DFT results

alpha-quartz SiO2, complex of a Na interstitial and a B-for-Si substitution, charge 0, C1 symmetry, local vibrational mode: the 2nd highest of 3, in a phonon gap by r2SCAN (remark: its lab check passed, but had no case like this) -> ν_harm 960 cm^-1, mode wavenumber in the harmonic approximation (defect B as B-10 rather than B-11) 978 cm^-1
diamond cubic Si, Ta interstitial by DD-RSH-CAM (remark: a lower state may be missing; a charge may not be stable; this method missed its lab check) -> maximum stable charge state 2 e
beta-Si3N4 (P63/m), complex of a N vacancy and a Mg-for-Si substitution, on N bonded to 3 Si at 1.74 Å on average, magnetization 1 μB per cell at charge -2 and 0 μB per cell at charge -3 by HSE06 (remark: the pair isn't bound at some charges; such energies were too low in their lab check) -> vertical transition energy for radiative electron capture, initial charge state -2 0.12 eV, vertical optical ionization energy, electron to the conduction band, initial charge state -3 1.73 eV, vertical emission energy for radiative capture of a hole by the defect in charge state -3 4.03 eV, vertical photoionization energy for hole emission from charge state -2 5.64 eV
a free-standing (110) film of 8 cation layers cut from polar orthorhombic (Pca21) HfO2, polar axis c, with 3 × (O replaced by NH) on each face per 36 Å² cell by r2SCAN+rVV10 (remark: not checked against measurements) -> interlayer spacing between cation layers 1 and 2 (numbered from the surface, averaged over both faces) 1.550 angstrom, interlayer spacing between cation layers 2 and 3 (numbered from the surface, averaged over both faces) 2.018 angstrom, interlayer spacing between cation layers 3 and 4 (numbered from the surface, averaged over both faces) 1.613 angstrom, interlayer spacing between cation layers 4 and 5 (numbered from the surface, averaged over both faces) 2.018 angstrom
cubic Rh (Fm-3m), relaxed [100] tensile loading at a fixed hydrostatic pressure of 8 GPa, with the pressurized crystal as the stress and strain reference by r2SCAN (remark: run without spin, though a magnetic state lies lower at the highest stress; past the first instability in r2SCAN) -> true tensile stress σ at ε = 12.5% 33.8 GPa, true tensile stress σ at ε = 15% 36.4 GPa, true tensile stress σ at ε = 17.5% 37.9 GPa, true tensile stress σ at ε = 20% 39.0 GPa, true tensile stress σ at ε = 22.5% 40.2 GPa, true tensile stress σ at ε = 25% 41.3 GPa
low-density a-InGaZnO4 (ρ = 5.53 g/cm³), Zn atom (bonded to 5 O; 4.00 Å from the defect) at interstitial H (charge -1; as H on metal; nearest metals In at 2.0 Å, In at 2.0 Å, Zn at 2.4 Å, Zn at 2.9 Å and In at 3.1 Å) by r2SCAN (remark: such values missed their lab check; a learned potential made the glass; usually not the lowest form at this charge) -> ⁶⁷Zn NQCC (C_Q) -16.5 MHz, asymmetry ηQ of the quadrupole coupling tensor 0.64
reaction MoCpN* → MoN* + (Cp)* on Mo(110) by RPBE//rev-vdW-DF2 (remark: this method puts whole depositions too far uphill) -> reaction energy E_rxn, non-interacting separate adsorbates 0.32 eV
bare C54 TiSi2(001) surface, butanal adsorbed, simulation cell cross-section 1.57 nm² by r2SCAN+rVV10 (remark: the adsorbed molecule has a nearly broken bond; the slab has a lower form) -> change in surface dipole moment per simulation cell upon adsorption (positive when its positive end faces outward) 0.16 e Å, work function change upon adsorption -0.20 eV, zero-point energy (ZPE) contribution to the adsorption energy 0.05 eV, harmonic adsorption entropy at 250 °C and 1 bar -203 J/(mol K)
the reaction Al(N(CH3)2)3Cl* → Al(N(CH3)2)2Cl* + N(CH3)2* on Al/Rh-terminated RhAl(110) by RPBE//rev-vdW-DF2 (remark: this method puts whole depositions too far uphill) -> reaction energy E_rxn, non-interacting separate adsorbates -0.80 eV
amorphous InGaZnO_x (In/Ga/Zn molar ratio 1/3/2), O atom (bonded to 1 In, 1 Ga and 1 Zn; 3.31 Å from the defect) at interstitial H (charge -1; as a hydroxyl; nearest metals Ga at 2.4 Å, Zn at 2.5 Å, Zn at 2.5 Å, Zn at 2.7 Å and Ga at 2.7 Å) by r2SCAN (remark: such values missed their lab check; a learned potential made the glass; metals trap two of the electrons, and in HSE06 such forms are almost never as stable as charge +1; includes a lasting rearrangement of the glass) -> nuclear quadrupole coupling constant C_Q of ¹⁷O 4.85 MHz, asymmetry ηQ of the quadrupole coupling tensor 0.29
bimolecular gas-phase insertion step SiF2 + MoO2F2 → MoO2(SiF3)F by ωB97X-D3(BJ) (remark: a species has a lower, rearranged form) -> interatomic distance of the former Mo–F bond in the product 3.45 angstrom, Mayer bond order of the broken Mo-F bond in the product 0.02, length of the newly formed Mo–Si bond in the product 2.56 angstrom, Mayer bond order (MBO) of the newly formed Mo–Si bond in the product 0.91, length of the newly formed Si–F bond in the product 1.58 angstrom, Mayer bond order (MBO) of the newly formed Si–F bond in the product 1.17
pristine amorphous Al2O3, MoOCl4 adsorbed, 1.11 nm² surface unit cell, gas-phase pressure of 10 Pa by transition-state theory on optB88-vdW//r2SCAN+rVV10 (remark: not checked against measurements; one patch of a glass that a learned potential made; the adsorbed molecule has a nearly broken bond) -> log10(θ) at adsorption-desorption equilibrium for the intact molecule, 250 °C, reactions ignored 0.0
gas-phase dissociative ionization e⁻ + MoCl3(NCMe)2 → MoCl3(NCMe)⁺ + MeCN + 2 e⁻, NCMe: acetonitrile by PBE0-D3(BJ)//ωB97X-D3(BJ) (remark: not checked against measurements) -> 0 K thermochemical limit for the reaction 7.97 eV
H/O/TiN(111) with a full O layer on the next-layer N sites and an H:O ratio of 1:3, H sitting on O, reaction O-H* + MoOCl4 → O-MoOCl3* + HCl, simulation cell cross-section 0.93 nm² by r2SCAN+rVV10 -> H–Cl separation at the saddle point for the bond that forms 1.30 angstrom, Mo–O separation at the saddle point for the bond that forms 2.37 angstrom, O–H separation at the saddle point for the bond that breaks 2.03 angstrom, Mo–Cl separation at the saddle point for the bond that breaks 3.26 angstrom, lower bound on the saddle-point imaginary frequency 31 cm^-1, zero-point energy correction to the transition-state energy relative to the separated reactants -0.11 eV
loss of H⁺ from [Zn(C2HO4)(H2O)4]⁺ to give [Zn(C2O4)(H2O)4] in water, ligand, in any protonation state: oxalate by DLPNO-CCSD(T)/CBS//B3LYP-D4 plus ωB97M-V/SMD solvation with no outer waters and a literature proton hydration energy (remark: the same calculation in ωB97M-V/SMD missed its lab check; the method's mean absolute error on like measurements is 4.4 log units) -> ionisation constant pKa at 25 °C 0.0
the reaction CH2NH* → CHNH* + H* on Ru(10-15) by rev-vdW-DF2 (remark: not checked against measurements) -> reaction energy E_rxn, non-interacting separate adsorbates -0.42 eV
tetragonal AlTi (P4/mmm), B interstitial migration by r2SCAN+rVV10 on rescaled r2SCAN geometries (remark: not checked against measurements; run without spin, though r2SCAN would give the crystal moments) -> activation barrier for 3D migration neglecting zero-point vibrational energy 2.25 eV, 3D diffusion barrier with r2SCAN zero-point correction 2.21 eV
C–F bond scission of adsorbed CF to C* and F* on Ir(211) by rev-vdW-DF2 -> C-F bond length in the transition state (breaking bond) 1.88 angstrom, imaginary frequency of the transition state (magnitude, rigid slab) 311 cm^-1, net adsorbate charge at the transition state from Bader analysis -0.84 e, ZPVE correction to the forward barrier height -0.07 eV
amorphous InGaZnO_x (In/Ga/Zn molar ratio 3/1/2), O atom (bonded to 1 In, 1 Ga and 1 Zn; 3.32 Å from the defect) at an O vacancy holding one H (charge +1; as H on metal; the missing O was bonded to 3 In; nearest metals In at 2.0 Å, In at 2.3 Å, In at 2.5 Å, Zn at 3.6 Å and In at 3.7 Å) by LAK on r2SCAN geometries (remark: such values missed their lab check; a learned potential made the glass) -> nuclear quadrupole coupling constant C_Q of ¹⁷O -4.58 MHz
gaseous CrO3⁻, doublet, anion of: chromium trioxide by ωB97X-D3(BJ) -> harmonic frequency 1 of 6 (lowest to highest) 141 cm^-1, harmonic frequency 2 of 6 (lowest to highest) 350 cm^-1, harmonic frequency 3 of 6 (lowest to highest) 353 cm^-1, harmonic frequency 4 of 6 (lowest to highest) 952 cm^-1, harmonic frequency 5 of 6 (lowest to highest) 1021 cm^-1, harmonic frequency 6 of 6 (lowest to highest) 1021 cm^-1
monoclinic ZrO2 (P21/c), O vacancy, on O bonded to 3 Zr at 2.09 Å on average, magnetization 0 μB per cell at charge +2 and 1 μB per cell at charge +1 by r2SCAN (remark: the host also self-traps holes; such values missed their lab check) -> emission FWHM at 0 K for hole capture in charge state +1 0.52 eV
bare W(110), O atom (bonded to H and C, and to W of the surface) of intact adsorbed HCOOH, coverage 0.88 per nm² by r2SCAN on r2SCAN+rVV10 geometries -> Bader charge on O in the ground state -1.21 e, net Bader charge of the core-ionized oxygen atom, core-hole charge included -0.82 e, adsorbate Bader electron gain in the core-hole state (overstates charge transfer) 0.54
N adsorbed on clean Al(111), coverage 14.5 nm⁻², 0.83 nm^2 surface supercell by r2SCAN+rVV10 (remark: a rebuilt layer, which a real surface needn't reach; from a provisional projection) -> initial (pre-modification) average ICOHP of the surviving Al–Al back bonds of a lifted surface Al that gains 3 N from the added atoms -2.22 eV, avg. ICOHP, intact back bonds to Al (modified surface, lifted surface Al bonded to 3 added N) -0.50 eV